1. Cl-covered Si(110), reaction Ge2H6(g) + Cl* → GeH3* + GeH3Cl(g) (exchange with a surface group; the two bonds swap partners) at a surface Si atom, 1.25 nm² cell: r2SCAN+rVV10 (remark: includes the strain of a crowded layer) Ge–Si distance for the bond formed in the reaction, in the product 2.44 Å